Within DFT-PBEsol, a neutral O interstitial in MgScZr [P4/nmm] (24-atom cell, from the pure elements) is found to have an E_f of -5.70 eV.

TaNi6Cu5 [P2/m, #10] was studied in DFT-PBEsol, where its density of states within about 0.4 eV of the Fermi energy equals 0.659 states/eV per atom, its Hill shear modulus equals 76.76 GPa, its Young's modulus (Voigt–Reuss–Hill average) equals 204.8 GPa, its Hill-averaged Poisson ratio equals 0.334, its longitudinal wave velocity of the polycrystalline aggregate equals 5.435 km s⁻¹ and its S-wave velocity of the polycrystalline material equals 2.713 km s⁻¹.

A neutral Se vacancy in a sheet of HfSeHBr (36-atom cell) was studied in DFT-HSE06, where its height difference Δz between the highest and lowest atoms equals 3.785 angstrom, its mean outward displacement of first-shell atoms from the defect site equals -0.053 angstrom and its maximum host-atom displacement Δr_max equals 0.130 angstrom.

Within PBEsol+U+SOC, EuVO4 [I41/a] is found to have a max. atomic spin moment m_s of 5.870 μ_B and a maximum absolute site-resolved orbital moment m_orb of 1.602 μ_B.

Within DFT-r2SCAN, a neutral Al vacancy (V_Al) (site 1 of 3) in Co4PtAl5 [P4/mmm, #123] (40-atom cell, μ_i = μ_i(pure element)) is found to have an E_f of 3.75 eV.

Within DFT-r2SCAN, a neutral Se vacancy (next to 2 Cd and 2 Zn) in CdZn2Se3 [I-4m2] (30-atom cell, from the pure elements) is found to have an E_f of 2.89 eV.

AlGa4P2As3 [Cm, #8] was studied in DFT-r2SCAN, where its crystal density equals 4.526 g/cm^3, its mean distance to the closest neighbouring atom equals 2.397 angstrom, its unit-cell parameter a equals 20.51 angstrom, its length of lattice vector b equals 3.949 angstrom, its cell length c equals 5.578 angstrom and its ∠(a, c) of the conventional cell equals 105.8 °.

Within DFT-HSE06, SrCaAg(100) [I4mm, #107] (9.5 Å slab) is found to have a WF of 3.02 eV.

Within DFT-r2SCAN, HfTiTaPd(110) [P4mm, #99] (9.1 Å slab) is found to have a density of states within about 0.2 eV of the Fermi energy of 1.011 states/eV per atom.

Within DFT (LDA), TiMo3Se8 [P-6m2, #187] is found to have a density of states within about 0.4 eV of the Fermi energy of 0.179 states/eV per atom.

Within DFT-HSE06, TiAg4(100) [I4/m, #87] (9.6 Å slab) (remark: doubtful: it includes the strain energy of another functional's geometry) is found to have a specific surface energy of 1.54 J/m².

A thin (001)-oriented layer of Pd2Au4In3 (about 8 Å thick, orientation given in the ordered crystal's axes, with tin in place of the outermost indium) was studied in DFT-PBEsol, where its mean distance to the closest neighbouring atom equals 2.711 angstrom, its height difference Δz between the highest and lowest atoms equals 6.918 angstrom and its distance from a substituent to the closest unsubstituted atom of the slab equals 2.748 angstrom.